First-principles data

Task: estimate the binary-encounter-Bethe (BEB) theory on G0W0 levels//ωB97X-D3(BJ) result for gaseous Et2S2 (name: diethyl disulfide) (remark: not checked against measurements).
Answer: electron energy at the peak of the ionization cross section 67 eV

Q: What does HSE give for a Be dopant on a Ga site adjacent to a Mg dopant on a Ga site (Be_Ga–Mg_Ga) in wurtzite GaN (charge -1, spin 1/2, about C1 symmetry, nucleus: N with 1 Be at 1.83 Å and 3 Ga at 1.94 to 1.96 Å, 2.79 Å from the atom with the most spin) (remark: the sign means little, as η is near 1)?
A: The quadrupole coupling eQVzz/h of ¹⁴N is -0.65 MHz and the field-gradient asymmetry η is 0.98.

Task: estimate the detailed balance with unit sticking on rev-vdW-DF2 result for Ti(CH3)2Cp2 adsorbed on Si/Ti-terminated Ti5Si3(0001) (remark: this method missed its lab check on binding energies; the program warned about an electronic state).
Answer: log10 of the desorption rate constant in s⁻¹ (200 °C) -1.1, log10 of the desorption rate constant in s⁻¹ (300 °C) 2.2 and log10 of the desorption rate constant in s⁻¹ (400 °C) 4.6

Q: What does HSE06 ΔSCF on r²SCAN+rVV10 geometries give for a surface Ge atom (bonded to 3 Ge, and to Ta of the adsorbate; 0.2 Å below the adsorbate-free surface's top heavy atom) beside reacted Ta(NMe2)5 (split into C8H24N4Ta (on Ge) and C2H6N (on Ge)) on clean (100) surface of germanium with p(2×2) ordering of buckled dimers (coverage 0.78 per nm²) (remark: its lab check passed, but had no case like this; a 3p hole stands in for the 3d one; other products may be lower)?
A: The core-level Ge 3d5/2 binding energy (from the vacuum level of the adsorbate-free surface, calibrated to one measured line) is 33.66 eV and the core-level Ge 3d5/2 binding-energy shift (relative to the substrate's own line) is -0.16 eV.

Task: estimate the RPBE ΔSCF on r²SCAN+rVV10 geometries result for a surface Co atom (bonded to 9 Co, and to C of the adsorbate; 0.1 Å above the adsorbate-free surface's top heavy atom; one of 2 alike) beside the adsorbed product of the step Co(C5H5)(CO)* → Co(C5H5)* + CO* (earlier: CoCp(CO)2 dissociates at its bond to CO) on clean Co(0001) surface (coverage 1.19 per nm²) (remark: its lab check passed, but had no case like this; its calibration, in a metal, may not carry over; the product may have lower forms; about the mean of a spin-split line).
Answer: core-level Co 2p3/2 binding energy (from the Fermi level, calibrated to one measured line) 778.67 eV

Q: What does PBE0-D3(BJ)/SMD//B3LYP-D4 give for aqueous-phase rupture of the Si–O linkage in Si(OSiH3)(OH)F-OSiH3, a cluster mimicking SiO2, by HF2⁻ in the presence of NH4⁺ (3 further explicit waters, etchant at 1 mol/L, its parts already together, associative path) (remark: this method missed its lab check; in ωB97M-V/SMD it lies below a neighboring minimum, so is no barrier from that side)?
A: The Gibbs energy of the first transition state relative to the separated reactants (Si-F forms, 25 °C) is 34.0 kJ/mol.

Q: What does r²SCAN+rVV10//rev-vdW-DF2 give for the loss of one H atom from adsorbed CH3CH2I to the Rh(111) surface, leaving CH3CHI* and H*, at a fluorine precoverage of 9.9 atoms per nm² (1.01 nm² cell) (remark: the same calculation in rev-vdW-DF2 missed its lab check on clean surfaces' barriers; the slab's lower magnetic state isn't used; the clean surface's value is doubtful)?
A: The energy of the transition state less that on the clean surface, both relative to the gas is 0.22 eV.

Task: estimate the r²SCAN+rVV10 result for B2H6 on pristine rutile-type SnO2(110) (coverage 0.78 per nm², reacted: split into B2H5 (on O) and H (on O), 2 B-H bonds opened) (remark: not checked against measurements; electrons probably enter the slab's conduction band, so it's sensitive to the cell and method; depends on the slab's thickness; other products may be lower).
Answer: reactive adsorption energy from the gas (negative if exothermic) -3.75 eV

Q: What does BEEF-vdW on rev-vdW-DF2 geometries give for an ordered monolayer of the thiol C11H25NS (R-SH → RS* + ½ H2, R = 11-aminoundecyl) on bare Ta(110) surface (4.35 molecules per nm², 1 per cell) (remark: this kind of calculation missed its lab check; such changes were mostly too negative; its size may be too small, as electrons may leak into the layer)?
A: The change in work function on coating is -3.10 eV.

Q: What does HSE give for a P dopant on a Si site adjacent to a Si vacancy (P_Si–V_Si) in 3C-CSi (3C polytype, charge 0, spin 3/2, about Cs symmetry, nucleus: C with 1 P at 1.75 Å and 2 Si at 1.86 Å, 3.4 Å from the atom with the most spin)?
A: The principal ¹³C hyperfine value (smallest in size) is 33.2 MHz, the principal ¹³C hyperfine value (middle in size) is 33.5 MHz, the principal ¹³C hyperfine value (largest in size) is 68.2 MHz and the core-polarization part of the isotropic ¹³C hyperfine coupling is -13.1 MHz.

Task: estimate the r²SCAN result for Re_Si at the 90° Shockley partial in Si in No. 227 (Burgers vector 1/6⟨112⟩, line along ⟨110⟩, glide plane (111), core structure: glide set, with the single-period reconstruction, one defect per 15.4 Å of line).
Answer: distance from Re to its nearest atom (at the core, charge -1) 2.29 Å, Löwdin charge of Re (at the core, charge -1) 0.09 e, distance of its best site from the core's centre (charge -1) 1.6 Å and excess Voronoi volume of its best site in the clean core (charge -1) 1.1 %

Task: estimate the rev-vdW-DF2 result for the band of the bend of NH bonded to three Al (the 3rd highest in wavenumber of 4 such; 2 modes per cell) at the reacting site before the step N-H* + N-Hf(NH2)3* → (N)2Hf(NH2)2* + NH3 (earlier: HfCl4 binds at N-H and loses Cl as HCl, then NH3 replaces the grafted group's Cl with NH2, releasing HCl (three times)) on AlN(10-10) slab with a single H adsorbed on every top-layer N and a single NH2 on every top-layer Al (0.9 nm² cell).
Answer: harmonic wavenumber (intensity-weighted mean) 913 cm-1

Q: What does r²SCAN give for a Mn dopant on a N site (Mn_N) in vanadium nitride V2N in No. 162 (the lowest of the inequivalent sites)?
A: The Bader charge of Mn is -1.08 e, the magnetic moment of Mn is 0 μB, the relaxation volume is 9.1 Å³ and the shortest Mn-V distance is 2.05 Å.

Task: estimate the HSE result for an Al dopant on a Si site adjacent to a Zr dopant on a Si site (Al_Si–Zr_Si) in alpha-quartz O2Si (in its lowest form at each charge) (remark: the supercell may bias an open shell's anisotropy; not checked against measurements).
Answer: lowest principal value of the elastic dipole (positive if it expands the crystal) (charge 0) 1.1 eV, middle principal value of the elastic dipole (positive if it expands the crystal) (charge 0) 3.3 eV and highest principal value of the elastic dipole (positive if it expands the crystal) (charge 0) 11.1 eV

Task: estimate the HSE06 on r²SCAN+rVV10 geometries result for a 180° domain wall lying on (10-10) in R3c LiNbO3 (the X wall, at -2% biaxial strain across the polar axis) (remark: not checked against measurements; the cell's two walls differ).
Answer: barrier for the whole wall to move one step 26.7 mJ/m²

Task: estimate the ωB97M-V/SMD//B3LYP-D4 result for the first transition state in the aqueous cleavage of the Ge-Ge bond of Ge(GeH3)(OH)2-GeH3 (a cluster model of germanium) by HF (2 further explicit waters, etchant at 1 mol/L, direct path with no adduct; at this point: Ge-F forms, Ge-Ge breaks and 2 H transfers).
Answer: Ge-Ge Wiberg bond order (bond to the leaving group) 0.05, intrinsic atomic orbital charge on the central Ge 1.37 e, intrinsic atomic orbital charge on the leaving Ge -0.40 e and Ge-F Wiberg bond order (forming bond) 0.59

Q: What does rev-vdW-DF2//r²SCAN+rVV10 give for the reaction Ni* + 4 PF3(g) → Ni(PF3)4(g) at the added Ni atom (originally bonded to 3 Ni) on Ni(111) surface with an adatom (1.30 nm² cell) (remark: not checked against measurements)?
A: The overall reaction energy per atom removed is -3.02 eV.

Task: estimate the GGA-PBEsol result for polar orthorhombic (Pca21) HfO2 with Ti on 6.25% of the cation sites (clamped to the polar phase's (001) plane at 0% biaxial strain, in its own lowest orientation, one quasi-random Hf30Ti2O64 cell) (remark: not checked against measurements).
Answer: energy relative to the polar Pca21 film 0.0 meV per formula unit

Q: What does PBEsol (partly with r²SCAN force constants) + T-matrix give for O on C's site in C in Fd-3m (neutral, 2 unpaired electrons) (remark: not checked against measurements; leaves out scattering by the defect's spin or reorientation; from a small supercell, whose images affect the defect strongly)?
A: The lowest resonant phonon-scattering frequency (sharp or broad, from the scattering phase shifts) is 12 THz.

Q: What does rev-vdW-DF2 give for single-layer PtS2 stacked on polar single-layer Ga2Te3 with the α-In2Se3 structure (2×2 on √3×√3 cells, rotated by 30°, the polar layer strained to fit, as the polar layer's dipole switches from away from PtS2 to toward it) (remark: not checked against measurements; rough, as the gap is nearly or fully closed)?
A: The change in the electrostatic potential step (vacuum above minus below) is 1.316 V and the change in the mean electrostatic potential at PtS2's atoms relative to the polar layer's is 0.594 V.

Q: What does r²SCAN give for the recoil ejection of Mo from the surface of (100)-oriented molybdenum with 2.5 × 10¹⁴ nitrogen atoms/cm² added to its bare surface (kick along the outward normal to the Mo atom, which has 9 Mo-Mo and 2 Mo-N bonds to the surface and lies 0.47 Å below the highest atom, 0.79 nm² cell at 0 K) (remark: this method missed its lab check on differences between elements' cohesive energies; r2SCAN probably overstates the slab's magnetism)?
A: The frozen-atom removal energy (to take neutral Mo far away with every atom frozen) is 6.83 eV.

Q: What does r²SCAN-D4//ωB97X-D3(BJ) give for the gas-phase reaction TiCl3F + HF → TiCl2F2 + HCl (remark: the same calculation in ωB97M-V missed its lab check on transition metals' reaction enthalpies)?
A: The reaction enthalpy at 298 K is -28.2 kJ/mol.

Q: What does HSE06 on r²SCAN geometries give for BAs (F-43m) at a substitutional Ge doping level of 5.7×10²⁰ cm⁻³ (As-site dopant fraction x = 1.56%) (periodic array of neutral dopants, at the undoped r2SCAN lattice, no spin-orbit coupling) (remark: this method missed its lab check)?
A: The calculated change in the band gap on doping (between the host-like band edges) is -0.076 eV.

Q: What does r²SCAN give for an O atom (bonded to 3 Ga at 1.82 to 1.99 Å) (the higher in coupling of 2 such) in Ga2O3 with an amorphous structure (defect-free, quenched sample 8) (remark: such values missed their lab check; a learned potential made the glass)?
A: The quadrupole coupling C_Q of ¹⁷O is 5.77 MHz and the field-gradient asymmetry η is 0.19.

Q: What does ωB97M-V//ωB97X-D3(BJ) give for the product complex of the gas-phase abstraction Ti(N(CH3)2)2Cl2 + SiH3 → Ti(N(CH3)2)2Cl + SiH3Cl (doublet) (remark: not checked against measurements)?
A: The enthalpy at 298 K relative to the separated reactants is -76.2 kJ/mol.

Task: estimate the rev-vdW-DF2 result for the surface dissociation step CoH(PF3)* + * → Co(PF3)* + H* on Co/Si-terminated CoSi2(110) (remark: this method puts whole depositions too far uphill).
Answer: reaction energy (each species adsorbed separately) -0.68 eV

Q: What does LAK on r²SCAN geometries give for heavily vanadium-doped 3C-SiC (F-43m, doping concentration 1.5×10²¹ cm⁻³, 3.12% C-site substitution) (periodic array of neutral dopants, at the undoped r2SCAN lattice, site symmetry 3m, no spin-orbit coupling) (remark: not checked against measurements; the valence band edge is ill-defined)?
A: The mean energy of the majority-spin V d level in the conduction band (above the valence band edge) is 4.20 eV, the bottom of the majority-spin V d level in the conduction band (above the valence band edge) is 3.56 eV, the top of the majority-spin V d level in the conduction band (above the valence band edge) is 4.74 eV, the filling of the majority-spin V d level in the conduction band is 0.0 % and the share on V of the majority-spin V d level in the conduction band is 32 %.

Task: estimate the HSE06 on r²SCAN geometries result for an O atom (bonded to 1 In and 2 Ga; 2.61 Å from the defect) at interstitial H (charge -1; as H on metal; nearest metals Ga at 1.6 Å, In at 2.1 Å, Ga at 3.0 Å, Ga at 3.0 Å and Ga at 3.3 Å) in amorphous In-Ga oxide (In:Ga = 1:5) (remark: such values missed their lab check; a learned potential made the glass; usually not the lowest form at this charge).
Answer: quadrupole coupling C_Q of ¹⁷O 4.19 MHz

Task: estimate the r²SCAN+rVV10 result for one Ar atom in amorphous-phase TiSi2O6 (at one cell's bottleneck, in a ring of 3 Ti, 3 Si and 6 O atoms, centred 2.11 Å from the nearest atom of the undisturbed glass, closest contact Ar to O 2.64 Å) (remark: a learned potential made the glass).
Answer: length of the hop over the barrier 6.4 Å, largest net move of an atom of the glass in the hop over the barrier 0.2 Å, barrier of that single hop from its shallower side (at coarser settings) 1.49 eV and barrier of that single hop from its deeper side (at coarser settings) 1.72 eV

Q: What does rev-vdW-DF2 + harmonic transition-state theory give for O ingress at the Si-terminated (110) face of Mo3Si (the most weakly bound atom of an adsorbed layer of 10.3 O atoms/nm² (7 per cell), with the others left on the surface, from its most stable site on the surface to that up to 2.15 Å deep) (remark: not checked against measurements)?
A: The log10 of the rate constant in s⁻¹ (200 °C) is -8.7, the log10 of the rate constant in s⁻¹ (300 °C) is -4.9 and the log10 of the rate constant in s⁻¹ (400 °C) is -2.3.

Task: estimate the HSE06 on r²SCAN geometries result for an In atom (neighbours O at 2.07, 2.15, 2.18, 2.22, 2.23 and 2.33 Å; nearest metal Zn at 2.99 Å; 4.77 Å from the defect) at an O vacancy holding one H (charge 0; as H on metal; the missing O was bonded to 2 In and 2 Zn; nearest metals In at 2.0 Å, Zn at 2.1 Å, In at 2.2 Å, Zn at 2.2 Å and Zn at 3.5 Å) in amorphous indium gallium zinc oxide with an atomic ratio of In:Ga:Zn = 1:1:2 (remark: a learned potential made the glass; this form is never the stable one in HSE06).
Answer: net s spin on the atom (in its PAW sphere) 0.002 electrons, net p spin on the atom (in its PAW sphere) 0.000 electrons and net d spin on the atom (in its PAW sphere) 0.000 electrons

Task: estimate the ωB97M-V/SMD//B3LYP-D4 with 12 explicit outer waters result for [B(H3SiO4)2(OH)](aq) (trigonal planar, singlet, ligand bound by 2 O, protonated at O ×6; ligand, in any protonation state: silicate).
Answer: total intrinsic atomic orbital charge on the outer waters 0.32 e